| formula | space group | system | theory | result |
|---|---|---|---|---|
| Ag2SnSSe2 (010) surface | Cmc2_1 | 10.9 Å thick | PBEsol | surface energy 0.25 J m⁻² |
| Sc3Co2In4 intermetallic | P-6 | - | r2SCAN | density of states within about 0.4 eV of the Fermi energy 0.518 states/eV per atom; DOS spin polarization near EF -17.08 %; highest spin moment of any atom 0.945 μB |
| PbO | Pnma | sheet, 1 layer | HSE06 | ionization energy 5.37 eV |
| Nb3Cr intermetallic | C2/m | - | PET-OMat-S (machine-learned potential) | V/N 16.7 Å3/atom |